DFT results

| Compound | System | Method | E_vac − E_CBM [eV] |
|---|---|---|---|
| TiCl₃ | two-dimensional structure | r²SCAN | 5.11 |